four-coordinate vacancy in HfO₂ at a relative chemical potential Δμ(O) of −2 eV by VASP (PBEsol, Makov-Payne) → depth of the first electron 1.83 eV, relaxation energy of the first electron 1.11 eV, correlation energy U 0.350 eV, binding energy 0.000 eV